PuIBrCl (Imm2)
functional: r²SCAN+rVV10 shifted to the HSE06 gap
index of refraction for a-polarized light (589 nm): 2.03
refractive index n_b at 589 nm: 1.86
refractive index along the c axis at 589 nm: 1.90

Ga4Y2Sr6O15 (C2)
functional: r²SCAN shifted to the HSE06 gap
refractive index n_b at 589 nm: 1.83
RI at 589 nm (vibration direction 44° from a): 1.83
refractive index n for 589 nm light polarised at 43° to the c axis: 1.85

NaFeSe2 (C2/c)
functional: r²SCAN shifted to the HSE06 gap
RI at 589 nm (vibration direction 48° from a): 2.92
refractive index n_b at 589 nm: 2.94
refractive index n for 589 nm light polarised at 15° to the c axis: 3.40

In2AgTlCl8 (R-3)
functional: r²SCAN+rVV10 shifted to the HSE06 gap
n(E ⊥ c) at 589 nm: 1.90
refractive index along the c axis at 589 nm: 1.89

C9H9CrNO7 (Cc)
functional: r²SCAN+rVV10 shifted to the HSE06 gap
RI at 589 nm (vibration direction 8° from a): 1.78
refractive index n_b at 589 nm: 1.90
n(589 nm) nearly ⊥ ab: 1.93

VSn2KCl8 (P-1)
functional: r²SCAN+U+rVV10 shifted to the HSE06 gap
RI at 589 nm (vibration direction 49° from a): 1.97
refractive index n for 589 nm light polarised at 23° to the c axis: 2.01
refractive index n at 36° from [010] (λ = 589 nm): 2.07

VY2O5 (P212121)
functional: r²SCAN+U shifted to the HSE06 gap
index of refraction for a-polarized light (589 nm): 2.23
refractive index n_b at 589 nm: 2.05
refractive index along the c axis at 589 nm: 2.09

CeRbSe2 (P63/mmc)
functional: r²SCAN+rVV10 shifted to the HSE06 gap
n(E ⊥ c) at 589 nm: 2.16
refractive index along the c axis at 589 nm: 2.06

VAgRb2S4 (Fddd)
functional: r²SCAN+rVV10 shifted to the HSE06 gap
index of refraction for a-polarized light (589 nm): 2.56
refractive index n_b at 589 nm: 2.43
refractive index along the c axis at 589 nm: 2.38

RbMo(SO4)2 (P-3)
functional: r²SCAN+U shifted to the HSE06 gap
n(E ⊥ c) at 589 nm: 1.69
refractive index along the c axis at 589 nm: 1.70

CeBa3S7 (Imm2)
functional: r²SCAN+rVV10 shifted to the HSE06 gap
index of refraction for a-polarized light (589 nm): 2.82
refractive index n_b at 589 nm: 2.87
refractive index along the c axis at 589 nm: 2.86

VK4F6 (R-3c)
functional: r²SCAN+U shifted to the HSE06 gap
n(E ⊥ c) at 589 nm: 1.45
refractive index along the c axis at 589 nm: 1.46

Th2CeSr3As6 (C2/m)
functional: r²SCAN+rVV10 shifted to the HSE06 gap
RI at 589 nm (vibration direction 4° from a): 3.18
refractive index n_b at 589 nm: 3.19
n(589 nm) nearly ⊥ ab: 3.06

K3Sm2ErSe6 (C2/m)
functional: r²SCAN+rVV10 shifted to the HSE06 gap
n(589 nm, E ⊥ ab): 2.31
refractive index n_b at 589 nm: 2.50
index of refraction for a-polarized light (589 nm): 2.50

ULaCs2Se4 (P2/m)
functional: r²SCAN+rVV10 shifted to the HSE06 gap
refractive index n_b at 589 nm: 1.98
RI at 589 nm (vibration direction 4° from a): 2.13
n(589 nm) nearly ⊥ ab: 2.27

TaLaBa2O6 (P21/c)
functional: r²SCAN shifted to the HSE06 gap
refractive index n_b at 589 nm: 2.05
refractive index n for 589 nm light polarised at 21° to the c axis: 2.05
RI at 589 nm (vibration direction 14° from a): 2.07